Calculated properties

According to r²SCAN+rVV10, the reaction Mo(PhEt)2 → Mo(PhEt)* + PhEt (Mo(PhEt)2 = bis(ethylbenzene)molybdenum) on amorphous HfO2 with no terminating surface groups (slab cell with a surface area of 1.19 nm²) (remark: an unconfirmed saddle; one patch of a glass that a learned potential made) has an atoms-in-molecules (AIM) charge of the reacting O atom at the transition state of -1.32 e and an atoms-in-molecules (AIM) charge of the reacting Mo atom at the transition state of 1.21 e.